Calculated properties

formula	space group	functional	result
KScIn$_{2}$Cl$_{6}$ (potassium scandium indium chloride)	No. 148	r²SCAN+rVV10	incompressibility 16 GPa
BaFe$_{2}$P$_{4}$ (barium iron phosphide)	No. 139	r²SCAN	formation energy per atom -0.57 eV/atom
K$_{2}$Mo$_{2}$O$_{3}$(O$_{2}$)$_{4}$·4H$_{2}$O	No. 2	r²SCAN	density-of-states mass of conduction electrons 17 m0; effective density of states in the conduction band at 300 K 1.8e+21 cm⁻³; ΔE to next CB 0.00 eV; density of states effective mass of holes 22 m0; N$_{V}$ (300 K) 2.6e+21 cm⁻³; energy separation between the two highest valence bands 0.01 eV
Rb$_{2}$LiPdF$_{6}$ (rubidium lithium palladium fluoride)	No. 139	r²SCAN shifted to the HSE06 gap	photon energy at which the direct absorption coefficient reaches 1 μm⁻¹ 2.86 eV; theoretical optical absorption onset relative to E$_{g}$ 0.05 eV; photon energy at which the direct absorption coefficient reaches 10 μm⁻¹ 5.35 eV; direct optical absorption coefficient α at λ = 589 nm 0.00 per μm; ideal solar cell efficiency for a 0.5 μm thick absorber with direct absorption only 4.4 %
Sc$_{2}$PtCuGa$_{4}$ intermetallic	No. 38	r²SCAN	gallium 4s occupation number per atom 1.1; Ga 4s-band center vs. E$_{F}$ (occupied states) -7.17 eV; gallium 4p occupation number per atom 2.4; Ga 4p-band center vs. E$_{F}$ (occupied states) -3.56 eV
LaSe$_{2}$ (lanthanum selenide)	No. 14	r²SCAN+rVV10	C46 1.2 GPa
F6 Ge1 Hg3 Te2	No. 164	r²SCAN+rVV10	formation energy per atom -1.67 eV/atom
O14 P4 Sn3	No. 2	r²SCAN+rVV10	C24 3.5 GPa; C25 -0.3 GPa; C26 -9.7 GPa; C34 7.4 GPa; C35 3.1 GPa; C36 -4.9 GPa
La$_{7}$In intermetallic	No. 225	r²SCAN	density of electronic states at ε$_{F}$ 1.20 per eV per atom
YbCd(OH)2Br2	P3m1	r²SCAN+rVV10	C$_{abs}$/V of a small sphere in water (400–700 nm) 4.8 μm²/μm³; C$_{abs}$/V of a small sphere in water (700–1350 nm) 2.8 μm²/μm³
O4 P1 Rb1 Sr1	No. 62	r²SCAN	shear modulus μ 28.3 GPa; Young's modulus E 74.0 GPa; Poisson's coefficient ν 0.31; density 4.33 g/cm^3; incompressibility K 64.3 GPa; universal anisotropic index 0.80
NaLi5F6	C2/m	r²SCAN	fluorine 2p occupation number per atom 5.8; occupied F 2p band centre relative to the VBM -1.04 eV